Calculated properties

Compound  Case  Functional  Remark  Result
amorphous SiO2 film surface with an areal OH density of 4.1/nm²  dichlorobis(cyclopentadienyl)hafnium adsorbed on a full inhibitor layer of bis(dimethylamino)dimethylsilane (bound by SiMe2(NMe2)2 + H* → SiC4H12N* + C2H7N; 2.1 per nm²), less one molecule per cell,, slab cell with a surface area of 1.45 nm²  transition-state theory on rev-vdW-DF2//r2SCAN+rVV10  not checked against measurements; one patch of a glass that a learned potential made; the reference layer relaxed to a lower form; the slab has a lower form; with estimated vibrations  molecular desorption activation energy from the local Arrhenius slope at 250 °C 0.69 eV; base-10 logarithm of the rate constant for desorption of the intact molecule in s⁻¹ at 150 °C 9.4; base-10 logarithm of the rate constant for desorption of the intact molecule in s⁻¹ at 250 °C 11.0; base-10 logarithm of the rate constant for desorption of the intact molecule in s⁻¹ at 350 °C 12.0
amorphous Si3N4 surface with 4.3 NH2 nm⁻² and 4.3 NH nm⁻²  (cyclopentadienyl)trimethoxohafnium adsorbed, slab cell with a surface area of 1.16 nm²  transition-state theory on ωB97M-V//r2SCAN+rVV10  not checked against measurements; one patch of a glass that a learned potential made; the slab has a lower form  molecular desorption activation energy from the local Arrhenius slope at 250 °C 1.33 eV; base-10 logarithm of the rate constant for desorption of the intact molecule in s⁻¹ at 150 °C 6.7; base-10 logarithm of the rate constant for desorption of the intact molecule in s⁻¹ at 250 °C 9.8; base-10 logarithm of the rate constant for desorption of the intact molecule in s⁻¹ at 350 °C 11.8
bare W(110)  MoOCl4 adsorbed on a full inhibitor layer of butanethiol (bound by BuSH → C4H9* + S* + ½ H2; 2.7 per nm²), less one molecule per cell,, 1.48 nm² cell  transition-state theory on rev-vdW-DF2//r2SCAN+rVV10  not checked against measurements; with estimated vibrations  molecular desorption activation energy from the local Arrhenius slope at 400 °C 4.48 eV; base-10 logarithm of the rate constant for desorption of the intact molecule in s⁻¹ at 250 °C -25.2; base-10 logarithm of the rate constant for desorption of the intact molecule in s⁻¹ at 400 °C -15.5; base-10 logarithm of the rate constant for desorption of the intact molecule in s⁻¹ at 550 °C -9.5